DFT results

- BiSeBr [P21/m, #11]: HSE06+D3(BJ) calculated band gap 1.70 eV; vs lab value: BiSeBr (Pnma): optical gap 1.54 eV (light polarised E perpendicular to c)
- MgV2O6 [C2/m, #12], -2.4% biaxial strain in the (010) plane: r2SCANh calculated band gap 4.02 eV
- MgY2ZrN4 [I-42m, #121], on the lattice of MgIn2ZrN4: GGA-PBEsol calculated band gap 1.71 eV
- RbNaTeCl6 [P312, #149]: DD-RSH-CAM calculated band gap 5.48 eV
- MnTiF6 [Fm-3m], +1% uniaxial strain along [111]: GGA-PBEsol calculated band gap 1.12 eV
- ordered Hf0.5Zr0.5GeO4 [Cm, #8], at 20 GPa: r2SCAN meta-GGA calculated band gap 4.86 eV
- NiCu [I41/amd, #141], on the lattice of AuCu: HSE06 hybrid DFT calculated band gap 0.00 eV
- BCT-ZnO: HLE17 calculated band gap 2.51 eV; vs lab value: ZnO (hexagonal, P63mc): band gap 3.3 eV
- NiTi [P21/m]: MS-PBEl calculated band gap 0.00 eV; vs lab value: band gap 0 eV (martensite, metallic, no gap)
- In3Al2N3P2 [R3m]: HSE06 hybrid DFT calculated band gap 0.00 eV
- MgCrO2 [P4/mmm, #123]: r2SCAN meta-GGA (remark: not the ground state) calculated band gap 0.00 eV
- WTiMo2Te8 [Pmm2, #25]: HSE03+SOC calculated band gap 0.00 eV
- Y3Rh2Ag [P4/mmm], on the lattice of Sc3Rh2Ag: HSE06 hybrid DFT calculated band gap 0.00 eV
- ordered Hf0.5Ti0.5MoSi2 [Pm, #6]: HISS calculated band gap 0.00 eV
- NiPtF6 [R-3, #148]: HSE06 hybrid DFT calculated band gap 4.44 eV
- HfAsN [P4/nmm]: HSE06 hybrid DFT calculated band gap 0.00 eV